DFT results

Pb4S3Se (No. 2) by HSE -> computed width of the largest electronic gap close to E_F 0.864 eV, computed HOMO-LUMO gap 0.864 eV